## amorphous HfSiO4, reaction Si-O + H2O → Si-OH + H-O of one molecule with one Si-O bond, at one 1.65 Å bond picked for a low transition state, with the attacked Si bonded to 4 O, and the leaving O to 1 Si and 2 Hf at angles of 102° and 127° to the bond, with the molecule beside it, before it reacts
r2SCAN+rVV10 results
remark: a learned potential made the glass; other bonds change too
partial charge of the attacked silicon from Bader analysis: 3.24 e
Bader charge of the leaving oxygen: -1.51 e
Bader charge on the O atom of the molecule: -1.32 e
partial charge (Bader) on the transferred H: 0.68 e

## SiBCN (amorphous, 8 at% H, model formula Si28B24N54C8H10), reaction Si-C + H2O → Si-OH + H-C of one molecule with one Si-C bond, at one 1.93 Å bond picked for a low transition state, with the attacked Si bonded to 3 N and 1 C, and the leaving C to 2 B and 2 Si at angles of 95°, 112° and 129° to the bond, at the transition state
r2SCAN+rVV10 results
remark: the glass is a bond-switching model; other bonds change too; a higher saddle may lie on the way
partial charge of the attacked silicon from Bader analysis: 3.10 e
Bader charge of the leaving carbon: -2.46 e
Bader charge on the O atom of the molecule: -1.47 e
partial charge (Bader) on the transferred H: 0.61 e

## amorphous SiO2, reaction Si-O + NH3 → Si-NH2 + H-O of one molecule with one Si-O bond, at one 1.63 Å bond picked as typical, with the attacked Si bonded to 4 O, and the leaving O to 2 Si at an angle of 125° to the bond, with the molecule beside it, before it reacts
r2SCAN+rVV10 results
remark: a learned potential made the glass
partial charge of the attacked silicon from Bader analysis: 3.28 e
Bader charge of the leaving oxygen: -1.63 e
Bader charge on the N atom of the molecule: -1.19 e
partial charge (Bader) on the transferred H: 0.41 e

## silicon-rich hydrogenated amorphous silicon nitride (SiN:H) with 13% H (modelled as Si52N56H16), reaction Si-N + H2 → Si-H + H-N of one molecule with one Si-N bond, at one 1.79 Å bond picked for a low product, with the attacked Si bonded to 3 N and 1 Si, and the leaving N to 3 Si at angles of 111° and 128° to the bond, in the product
r2SCAN+rVV10 results
remark: the glass is a bond-switching model
partial charge of the attacked silicon from Bader analysis: 2.17 e
Bader charge of the leaving nitrogen: -1.98 e
AIM charge on the attacking hydrogen atom from the reactant molecule: -0.68 e
partial charge (Bader) on the transferred H: 0.44 e

## amorphous SiCN:H with a hydrogen content of 39 at.% (simulation cell Si36N22C28H54), reaction Si-N + H2 → Si-H + H-N of one molecule with one Si-N bond, at one 1.79 Å bond picked for a low transition state, with the attacked Si bonded to 1 N and 3 C, and the leaving N to 3 Si at angles of 106° and 115° to the bond, in the product
r2SCAN+rVV10 results
remark: the glass is a bond-switching model
partial charge of the attacked silicon from Bader analysis: 2.76 e
Bader charge of the leaving nitrogen: -1.97 e
AIM charge on the attacking hydrogen atom from the reactant molecule: -0.67 e
partial charge (Bader) on the transferred H: 0.43 e

## MgSiO3 in non-crystalline form, reaction Si-O + H2O → Si-OH + H-O of one molecule with one Si-O bond, at one 1.55 Å bond picked for a low transition state, with the attacked Si bonded to 4 O, and the leaving O to 1 Si and 1 Mg at an angle of 151° to the bond, with the molecule beside it, before it reacts
r2SCAN+rVV10 results
remark: a learned potential made the glass; other bonds change too
partial charge of the attacked silicon from Bader analysis: 3.22 e
Bader charge of the leaving oxygen: -1.58 e
Bader charge on the O atom of the molecule: -1.39 e
partial charge (Bader) on the transferred H: 0.66 e

## amorphous SiO2 containing one OH for every six silicon atoms (simulated as Si36O75H6), reaction Si-OH + HCl → Si-Cl + H2O of one molecule with one Si-OH bond, at one 1.61 Å bond picked for a low transition state, with the attacked Si bonded to 4 O, and the leaving O to 1 H and 1 Si at an angle of 125° to the bond, before the molecule comes
r2SCAN+rVV10 results
remark: the glass is a bond-switching model
partial charge of the attacked silicon from Bader analysis: 3.27 e
Bader charge of the leaving oxygen: -1.47 e

## organosilicate glass (SiCOH) with one methyl group to three Si (modelled as Si30C10O55H30), reaction Si-O + H2O → Si-OH + H-O of one molecule with one Si-O bond, at one 1.6 Å bond picked as typical, with the attacked Si bonded to 4 O, and the leaving O to 2 Si at an angle of 164° to the bond, before the molecule comes
r2SCAN+rVV10 results
remark: the glass is a bond-switching model
partial charge of the attacked silicon from Bader analysis: 3.28 e
Bader charge of the leaving oxygen: -1.64 e